With a mean-field microkinetic model on rev-vdW-DF2 (worse than guessing on published processes), we obtain for thermal ALD of iridium films on the Ir(100) substrate by sequential exposures to [Ir(acac)3] and H2 (doses: 10 Pa for 2 s then 100 Pa for 10 s, with 5 s purges, acac: acetylacetonate) (remark: this model missed its lab check; the model has no sink for the precursor's carbon, so any that stays limits growth; saturation is unsure, as dense layers rebuild the surface; no growth of Ir, with solid C favoured; that may be false, as this functional puts deposition too far uphill) a net GPC (Ir, 200 °C) of 0.078 atoms/nm².